Calculated properties

r2SCAN+rVV10 run on RuCp2 adsorbed on bare CoSi2(111), ending in a Si-Co-Si trilayer, intact molecule, surface coverage 0.91 nm^-2 finished: closest nonbonded contact between adsorbate Ru and surface Si = 4.08 Å, largest Ru-C bond length change upon adsorption = 0.022 Å